Calculated properties

Task: estimate the RPBE on rescaled rev-vdW-DF2 geometries result for F diffusion toward the bulk at the Ir(111) surface (the most weakly bound atom of an adsorbed layer of 5.2 F atoms/nm² (3 per cell), with the others left on the surface, from its most stable site on the surface to that 2.15 to 4.3 Å deep) (remark: not checked against measurements; metastable, as a structure with another adatom moved lies lower; the saddle leads to a state with a displaced host atom; the saddle leads to a state with another adatom moved).
Answer: overall barrier height excluding zero-point energy 6.62 eV

Q: What does HSE06-D3(BJ)//r²SCAN+rVV10 give for the etch step *Ta + *OH + HBr(g) → *Ta-Br + H2O(g) (HBr turning OH into H2O) on a-Ta₂O₅ (4.7 OH/nm²) (site Ta initially bonded to O at 1.86, 1.90, 1.93, 1.97, 2.16 and 2.17 Å, 1.27 nm² cell) (remark: not checked against measurements; a barrierless path may exist; a better way to the gas may need less; a higher saddle may lie on the way; one patch of a glass that a learned potential made; the saddle covers only a later part of the step; the surface is metastable, as it has a lower form)?
A: The effective barrier (largest energy rise from an earlier to a later state along the pathway, including desorption) is 0.45 eV.

Q: What does rev-vdW-DF2 give for inward diffusion of H at the Al-terminated NiAl(100) surface (1.5 H atoms/nm², from its most stable site on the surface to that up to 2.15 Å deep) (remark: not checked against measurements)?
A: The overall barrier height excluding zero-point energy is 1.37 eV, the zero-point vibrational energy (ZPVE) correction to the barrier height is -0.01 eV and the ν0(300 °C) is 6e+12 s⁻¹.

Task: estimate the HSE06-D3(BJ)//r²SCAN+rVV10 with a CCSD(T) cluster correction result for the reaction O-AlMe2* + H2 → O-AlHMe* + CH4 (co-reactant's ligand exchange; following O-H* + AlMe3 → O-AlMe2* + CH4; the grafted Al is bonded to one O and one OH of the surface) on hydroxylated α-cristobalite SiO₂(101) (single silanols, 4.9 OH/nm²) (simulation cell of area 1.63 nm²) (remark: r2SCAN+rVV10 missed its lab check on barriers; includes a rearrangement after desorption).
Answer: effective barrier with desorption included (largest climb from any state to a later one along the reaction path) 1.95 eV

Task: estimate the BEEF-vdW on rescaled rev-vdW-DF2 geometries result for N in-diffusion at Sc-terminated ScSi(010) (axes c < a < b, 5.2×10¹⁴ N atoms/cm² adlayer (3 per cell), weakest-bound atom, others on the surface, most stable surface site → most stable site ≤ 2.15 Å deep) (remark: not checked against measurements; a lower route may have been missed).
Answer: overall barrier height excluding zero-point energy 0.68 eV

Task: estimate the rev-vdW-DF2 result for subsurface H migration toward the (111) surface of Mo (8 H adatoms per cell (15.5 nm⁻²), the most weakly bound one resurfacing from its preferred site at most 2.15 Å deep to its preferred surface site while the rest remain adsorbed) (remark: not checked against measurements; a lower route may have been missed).
Answer: overall barrier height excluding zero-point energy 0.16 eV

Q: What does r²SCAN+rVV10 give for the ligand transfer Cl* + Sn(acac)2 → acac* + SnCl(acac), which hands acac to a top Zn atom (originally bonded to 4 Cl) on δ-ZnCl₂ (100) slab (cell area 1.82 nm²) (remark: this method missed its lab check on barriers; a lower path may exist; includes a rearrangement after desorption; no saddle was found)?
A: The overall activation energy with desorption included, taken as the largest climb from any state to a later one is 1.09 eV.

Q: What does r²SCAN+rVV10 give for the ligand transfer F* + HBr → Br* + HF, which hands Br to a top In atom (originally bonded to 3 O and 3 F) on fluorinated bixbyite In2O3(111), with 3.4 F per nm² (1.78 nm² cell) (remark: this method missed its lab check on barriers; a barrierless path may exist; a more strongly bound state lies off this path; the reagent may bind far more strongly at the surface's O)?
A: The overall activation energy with desorption included, taken as the largest climb from any state to a later one is 0.65 eV.

Q: What does RPBE on rescaled rev-vdW-DF2 geometries give for C diffusion toward the surface at the Si-terminated (021) face of C49-phase TiSi₂ (axes a < c < b, 1.2 C atoms/nm², from its most stable site up to 2.37 Å deep to that on the surface) (remark: not checked against measurements; the real surface would probably be partly covered by its own adatoms)?
A: The overall barrier height excluding zero-point energy is 0.68 eV.

Task: estimate the BEEF-vdW on rescaled rev-vdW-DF2 geometries result for subsurface B migration toward the (110) surface of Nb (1.6 B nm⁻², initial state: lowest-energy site 2.15–4.3 Å deep, final state: lowest-energy site ≤ 2.15 Å deep) (remark: not checked against measurements).
Answer: overall barrier height excluding zero-point energy 1.14 eV

Q: What does BEEF-vdW on rescaled rev-vdW-DF2 geometries give for subsurface S migration toward the (100) surface of Rh (1.7 S nm⁻², emergence from the most stable subsurface site (2.15–4.3 Å deep) to the most stable surface site) (remark: not checked against measurements; the saddle leads to a state with a displaced host atom)?
A: The overall barrier height excluding zero-point energy is 0.22 eV.

Q: What does BEEF-vdW on rescaled rev-vdW-DF2 geometries give for subsurface O migration toward the (0001) surface of Ru (10.5 at./nm² of adsorbed O (6 per simulation cell), weakest-bound atom migrating from the deeper (2.15–4.3 Å) to the shallower (≤ 2.15 Å) subsurface region, most stable site in each, others as surface spectators) (remark: not checked against measurements)?
A: The overall barrier height excluding zero-point energy is 1.18 eV.

Task: estimate the HSE06-D3(BJ)//r²SCAN+rVV10 result for the etch step (*Ge)SiH2Cl + H(g) → *Ge• + SiH3Cl(g) (H• breaking the last Si-Ge back bond, from the Si side) on Ge(111) with one H on each top Ge atom (cell area 1.25 nm²) (remark: this method missed its lab check on barriers; no saddle was found; semilocal DFT tends to lower or remove radicals' barriers).
Answer: overall activation energy with desorption included, taken as the largest climb from any state to a later one 0.39 eV

Task: estimate the r²SCAN+rVV10 on rescaled rev-vdW-DF2 geometries result for subsurface B migration toward the (100) surface of W (θ_B = 1.2 nm⁻², IS: lowest subsurface minimum at depth ≤ 2.15 Å, FS: lowest on-surface minimum) (remark: not checked against measurements; a host atom moved far off its site; the saddle leads to a state with a displaced host atom).
Answer: overall barrier height excluding zero-point energy 0.83 eV

Q: What does rev-vdW-DF2//r²SCAN+rVV10 give for the ligand transfer F* + SOCl2 → Cl* + SOFCl, which hands Cl to a top Al atom (originally bonded to 4 F and 2 O) on amorphous form of AlOF (cell area 1.39 nm²) (remark: r2SCAN+rVV10 missed its lab check on barriers; a higher saddle may lie on the way; a lower path may exist; includes a rearrangement after desorption; one site of one small amorphous model; the barrier may be largely the molecule's release from another site; the starting site has a lower form)?
A: The overall activation energy with desorption included, taken as the largest climb from any state to a later one is 1.28 eV.

Q: What does HSE06-D3(BJ)//r²SCAN+rVV10 give for the ligand transfer F* + SiCl2(CH3)2 → Cl* + SiFCl(CH3)2, which hands Cl to a top Al atom (originally bonded to 5 F) on α-AlF₃ (112̄0) (cell area 1.39 nm²) (remark: r2SCAN+rVV10 missed its lab check on barriers; a more strongly bound state lies off this path)?
A: The overall activation energy with desorption included, taken as the largest climb from any state to a later one is 0.90 eV.

Q: What does RPBE//r²SCAN+rVV10 give for the etch step *Ga + *OH + HBr(g) → *Ga-Br + H2O(g) (HBr turning OH into H2O) on GaN(0001) with 75% of the surface Ga atoms terminated by OH and 25% by H₂O (cell area 1.05 nm²) (remark: not checked against measurements; a better way to the gas may need less; a higher saddle may lie on the way; other bonds change too; the polar slab has an unscreened field; the saddle covers only a later part of the step; the saddle may be that of another motion; the surface is metastable, as it has a lower form)?
A: The overall activation energy with desorption included, taken as the largest climb from any state to a later one is 0.67 eV.

Task: estimate the HSE06-D3(BJ)//r²SCAN+rVV10 result for the reaction O-H* + Sn(OMe)4 → O-Sn(OMe)3* + MeOH (first ligand exchange) on hydroxylated α-Al₂O₃(0001) (15.3 bridging OH nm⁻²) (simulation cell of area 1.37 nm²) (remark: r2SCAN+rVV10 missed its lab check on barriers; the path ends above the lowest product, and the step's own rise may be far lower).
Answer: effective barrier with desorption included (largest climb from any state to a later one along the reaction path) 0.68 eV

Q: What does HSE06-D3(BJ)//r²SCAN+rVV10 give for the reaction O-H* + Ti(OEt)4 → O-Ti(OEt)3* + EtOH (first ligand exchange) on hydroxylated (001) surface of anatase TiO₂, bearing 4.7 terminal OH groups per square nanometre (surface supercell of 1.28 nm²) (remark: r2SCAN+rVV10 missed its lab check on barriers; no saddle was found; other bonds change too; the barrier from the intact adsorbed state is unknown; the path ends above the lowest product, and the step's own rise may be far lower; the path is probably at a poor site)?
A: The overall reaction barrier, maximum energy rise from any state to a subsequent state, including product desorption is 0.50 eV.

Q: What does RPBE//r²SCAN+rVV10 give for the etch step *OH + *OH → *O + H2O(g) (H2O forming from OH and a neighbouring OH; once the site has reacted with 2 HF) on pristine RuO₂(110) surface (cell area 1.18 nm²) (remark: not checked against measurements; a better way to the gas may need less; its electronic state is in doubt; other bonds change too; r2SCAN+rVV10's magnetism here may be an artefact; the initial surface may have a lower form)?
A: The overall activation energy with desorption included, taken as the largest climb from any state to a later one is 2.00 eV.

Task: estimate the r²SCAN+rVV10 on rescaled rev-vdW-DF2 geometries result for out-diffusion of H at the ferromagnetically ordered Ni(100) surface (θ_H = 1.8 nm⁻², IS: lowest subsurface minimum at depth ≤ 2.15 Å, FS: lowest on-surface minimum) (remark: the same calculation in rev-vdW-DF2 missed its lab check).
Answer: overall barrier height excluding zero-point energy 0.35 eV

Q: What does RPBE//r²SCAN+rVV10 give for the ligand transfer F* + SnCl2 → Cl* + SnFCl, which hands Cl to a top Zn atom (originally bonded to 4 F and 1 O) on fluorinated wurtzite ZnO(10-10), with 11.9 F per nm² (1.34 nm² cell) (remark: r2SCAN+rVV10 missed its lab check on barriers; a higher saddle may lie on the way; a lower path may exist; a more strongly bound state lies off this path; no saddle was found; the surface is metastable, as it has a lower form)?
A: The overall activation energy with desorption included, taken as the largest climb from any state to a later one is 0.21 eV.

Q: What does HSE06-D3(BJ)//r²SCAN+rVV10 give for the ligand transfer F* + SiCl4 → Cl* + SiFCl3, which hands Cl to a top Zn atom (originally bonded to 5 F) on (110) facet of ZnF₂ (cell area 1.65 nm²) (remark: r2SCAN+rVV10 missed its lab check on barriers; a more strongly bound state lies off this path)?
A: The overall activation energy with desorption included, taken as the largest climb from any state to a later one is 0.65 eV.

Task: estimate the RPBE//r²SCAN+rVV10 result for the ligand transfer F* + SOCl2 → Cl* + SOFCl, which hands Cl to a top Mg atom (originally bonded to 5 F) on (110) facet of MgF₂ (cell area 1.58 nm²) (remark: r2SCAN+rVV10 missed its lab check on barriers; a lower path may exist; the product has a lower form).
Answer: overall activation energy with desorption included, taken as the largest climb from any state to a later one 1.38 eV